Crystal  Space group  System  Method  Remark  Result
ordered In₀.₈Ga₀.₂P  Cm  neutral indium on the phosphorus site (site 1 of 5), 30-atom supercell  HSE06+D3(BJ)-ATM  doubtful  total magnetization of the cell 0.500 μB; maximum spin magnetic moment on a single atom 0.033 μB
C₃Hf₅N₂  C2/m  oxygen substituting for carbon (site 1 of 2), 1/9 substitution  r2SCAN meta-GGA  doubtful  substitution energy -3.30 eV